{"compound": "ZnN4H8Cl2", "space_group": "C2/m", "system": "Br substituting for Cl, 1 in 6", "method": "r2SCAN meta-GGA", "remark": "doubtful: the cell isn't fully relaxed", "ΔE_sub [eV]": 0.3}
{"compound": "Sn3O4", "space_group": "P21/c", "system": "Tl substituting for Sn (3-fold site), 1 in 12", "method": "HSE06 hybrid DFT", "remark": "doubtful: it includes the strain energy of another functional's geometry", "ΔE_sub [eV]": 2.3}